According to r2SCAN+rVV10, Mn₃Nb₂Ti (P4/mmm, no. 123) ([100] axis strained uniaxially by +0.5%) has a density of states within about 0.2 eV of the Fermi level of 0.523 states/eV per atom, a spin polarisation near the Fermi level of -47.65 % and a largest spin moment on one atom of 0.542 μB.

According to HLE17, selenium (I4/mmm, no. 139) has a density of states within about 0.4 eV of the Fermi level of 0.633 states/eV per atom.

At the HISS+SOC level, Ba2ZnO2BrCl (Cm) shows a shear modulus (Hill average) of 18.05 GPa, a Young's modulus (Hill average) of 46.86 GPa, a highest zone-centre vibration of the computed cell of 720.3 cm⁻¹, an energy of mixing from Ba2ZnO2Cl2 and Ba2ZnO2Br2 in the C2/m structure of 3.999 meV/atom, a Poisson's ratio (Hill average) of 0.298 and a longitudinal speed of sound in a polycrystal of 3.614 km/s.

At the r2SCAN+SOC level, InHg₂AgSe₄ (I4̄2m, no. 121) shows a formation energy of -0.41 eV per atom.